DFT results

amorphous SiO2 with 4.1 OH per nm², carrying the product of O-H* + Ru(PhEt)(Et-chd) → O-Ru(PhEt)(Et-chd·H)*, reaction Ru(PhEt)(Et-chd·H)* + H2 → RuH(PhEt)* + Et-chd·H2, 1.45 nm² cell, gas at 10 Pa by transition-state theory on ωB97M-V//r2SCAN+rVV10 (remark: not checked against measurements; one patch of a glass that a learned potential made; the precursor's own reaction is doubtful; the slab has a lower form) => kB T² d ln k_des/dT for the gaseous product at 250 °C 0.72 eV, common logarithm of k_des in s⁻¹ for the volatile product at 250 °C 10.5